Calculated properties

| formula | symmetry | method | result |
|---|---|---|---|
| monoclinic Zr3Fe | C2/m | r²SCAN | rms displacement along one axis at 0 K (Zr) 0.040 Å; rms displacement along one axis at 0 K (Fe) 0.047 Å |
| CoTeO3 | Pnma | r2SCAN+U | rms displacement along one axis at 0 K (Co) 0.043 Å; rms displacement along one axis at 0 K (Te) 0.032 Å; rms displacement along one axis at 0 K (O) 0.057 Å |
| M'-lutetium orthotantalate | P2/c | r²SCAN | rms displacement along one axis at 0 K (Lu) 0.030 Å; rms displacement along one axis at 0 K (Ta) 0.027 Å; rms displacement along one axis at 0 K (O) 0.054 Å |
| rhombohedral TlAcI | R-3m | r2SCAN+rVV10 | rms displacement along one axis at 0 K (Tl) 0.036 Å; rms displacement along one axis at 0 K (Ac) 0.035 Å; rms displacement along one axis at 0 K (I) 0.047 Å |